Simulation summary

Rh₄CrMo (space group Amm2) by DFT-r2SCAN → volume 13.9 Å³ per atom
InNi₅Se (space group P4/mmm) by DFT-r2SCAN → shear modulus 49.9 GPa, Young's modulus 136 GPa, Poisson ratio 0.36, density 8.92 g/cm³, hydrostatic bulk modulus 163 GPa, universal anisotropy index 0.52
NiTlSbS₃ (space group P2₁/m) by r2SCAN+rVV10 → electron effective mass 1.20 electron masses
V₅LiCl₁₂ (space group C2/m) by r2SCAN+U+rVV10 → magnetic moment 0.44 μB per atom
PdNb₂Ta (space group P4mm) by DFT-r2SCAN → colour CIELAB (L*) 84, colour CIELAB (a*) -1, colour CIELAB (b*) 4, colour CIELAB (C*) 4
La21Cr8C12Sb7 (space group Fm-3m) by DFT-r2SCAN → magnetic moment 0.03 μB per atom
Sc₂SrS₄ (space group Pnma) by DFT-r2SCAN → mean Bader charge (Sr) 1.54 e, mean Bader charge (Sc) 1.89 e, mean Bader charge (S) -1.33 e
SnCrRbO₄ (space group Pm) by r2SCAN+U shifted to the HSE06 gap → refractive index at long wavelengths 1.82, electronic permittivity 3.30, refractive index at 589 nm 1.85, birefringence at long wavelengths 0.142, birefringence at 589 nm 0.156, Abbe number 34
C₂₄H₂₆CuO₄ (space group P-1) by r2SCAN+rVV10 → calculated least direct gap 2.03 eV
Pa₃ScRb₄Te₈ (space group R-3m) by r2SCAN+rVV10 → sizes of spin moments (with spin-orbit coupling, Sc) 0.18 μB, sizes of spin moments (with spin-orbit coupling, Pa) 1.35 μB
cubic Laves phase Co₂Lu (space group Fd-3m) by DFT-r2SCAN → interband ε2 (3 eV) 12, interband ε2 (5 eV) 7.0
PdAg2Zn6 (space group P-62m) by DFT-r2SCAN → resistivity times mean free path along worst axis 10.3 ×10⁻¹⁶ Ω m²
Ni₂CoMn (space group P4/mmm) by DFT-r2SCAN → reflectance (450 nm) 59 %, reflectance (550 nm) 60 %, reflectance (633 nm) 50 %, reflectance (650 nm) 51 %
RhLuPo (space group F-43m) by DFT-r2SCAN → calculated band gap 0.00 eV
Cr₃Ca₅O₁₂Cl (space group P6₃) by r2SCAN+U shifted to the HSE06 gap → refractive index at 589 nm (across c) 1.96, refractive index at 589 nm (along c) 1.98
ScCu₂O₄ (space group C2/c) by DFT-r2SCAN → bulk modulus 186 GPa
ScCoNi2Ga4 (space group R-3m) by DFT-r2SCAN → formation energy -0.40 eV per atom
InRh₂Gd (space group P4/mmm) by DFT-r2SCAN → site moments (Gd) 7.02 μB, site moments (Rh) -0.07 μB
NbIrSi (space group P21/m) by DFT-r2SCAN → mean interband ε2 from 800 to 2500 nm 28
Y4Au3In (space group P4/mmm) by DFT-r2SCAN → electrons per atom (filled shells, In 5p) 2.7, band centre from the Fermi level (filled shells, In 5p) -1.99 eV
CeRePO (space group P4/nmm) by DFT-r2SCAN → volume 16.5 Å³ per atom
Bi₃Te₂Cl₁₀ (space group P-1) by r2SCAN+rVV10 → mean Bader charge (Bi) 1.76 e, mean Bader charge (Te) 0.39 e, mean Bader charge (Cl) -0.60 e
RuCoO₄ (space group P2₁/c) by r2SCAN+U → electron effective mass 5.80 electron masses
CrCu₃F₈ (space group C2) by DFT-HSE06 → sizes of the largest moments within atomic spheres (Cr) 2.41 μB, sizes of the largest moments within atomic spheres (Cu) 0.81 μB
BiTaP₄O₁₄ (space group P2₁/c) by DFT-r2SCAN → formation energy -2.37 eV per atom
Pt₄ZrSc₅ (space group P4/mmm) by DFT-r2SCAN → mean Bader charge (Sc) 1.57 e, mean Bader charge (Zr) -0.73 e, mean Bader charge (Pt) -1.78 e
ZnLaB₅O₁₀ (space group P2₁/c) by DFT-r2SCAN → mean Bader charge (La) 2.28 e, mean Bader charge (Zn) 1.43 e, mean Bader charge (B) 2.43 e, mean Bader charge (O) -1.59 e
SnAu₄Ba₂Ge₃ (space group P-4m2) by DFT-r2SCAN → elastic constant (C11) 106 GPa, elastic constant (C12) 44.0 GPa, elastic constant (C13) 62.4 GPa, elastic constant (C33) 104 GPa, elastic constant (C44) 33.9 GPa, elastic constant (C66) 24.8 GPa
Ag₂RuLa₈ (space group C2/m) by DFT-r2SCAN → calculated band gap 0.00 eV
CeBaLiTe₃ (space group Cmcm) by r2SCAN+rVV10 → mean Bader basin volume (Li) 3.9 Å³, mean Bader basin volume (Ba) 29.4 Å³, mean Bader basin volume (Ce) 22.6 Å³, mean Bader basin volume (Te) 49.2 Å³
Mn₃SiO₄F₂ (space group Pnma) by r2SCAN+U shifted to the HSE06 gap → onset of direct absorption at 1 per μm 5.05 eV, calculated onset above band gap 0.99 eV, onset of direct absorption at 10 per μm 6.25 eV, direct absorption at 589 nm 0.00 per μm, efficiency of an ideal solar cell 0.5 μm thick by direct absorption 0.0 %
Ni₄HfSc₂Si₄ (space group Immm) by DFT-r2SCAN → reflectance (450 nm) 44 %, reflectance (550 nm) 50 %, reflectance (633 nm) 50 %, reflectance (650 nm) 50 %